When BaYAlO4 in Imma is calculated with HSE06, the computed bandgap energy is 3.8 eV.
When RbKH2I4 in I422 (ordering with I422 symmetry, 100% of pairs unlike) is calculated with HSE06, the computed bandgap energy is 4.7 eV.
When TaNbRu2Co2 in Imm2 is calculated with HSE06, the computed bandgap energy is 0.0 eV.
We ran HSE06 on InAl3As2Sb2 in P3m1 and found that its computed bandgap energy is 0.4 eV.
We ran LDA on SnCd4Se4Te in R3m and found that its computed bandgap energy is 0.0 eV.
When TaNbNi2Si2 in Pmn21 is calculated with HISS, the computed bandgap energy is 0.0 eV.
We ran rev-vdW-DF2 on ZnAl4P4S in R3m and found that its computed bandgap energy is 1.6 eV.
We ran DD-PBE0 on GaAl4As2Sb3 in I-4m2 (-1.5% (001) biaxial strain, out-of-plane dimension fixed) and found that its computed bandgap energy is 1.4 eV.